formula; system; functional; remark; segregation energy from the same defect in bulk NiAl (negative if bound) [eV]
diffusion of the interstitial B along the coincidence interface of NiAl(110) with O-terminated α-quartz SiO2(0001); matched at 15:8 surface cells, rotated by 30°, SiO2 strained by 2.9% and 0.8%; r²SCAN; "this method missed its lab check; an idealized interface; some host atoms leave their sites in the lowest form"; -3.45
diffusion of the pair of substitutional Pd and a vacancy on Ni sites along the Σ5 (310)[001] symmetric tilt grain boundary in CsCl-type NiAl; -; GGA-PBEsol; not checked against measurements; -0.77
diffusion of the interstitial O along the coincidence interface of NiAl(110) with two sheets of graphene; matched at 9:20 surface cells, rotated by 30°, graphene strained by 0.8% and -1.2%; RPBE+D4; "the same calculation in r2SCAN missed its lab check; an idealized interface"; -2.65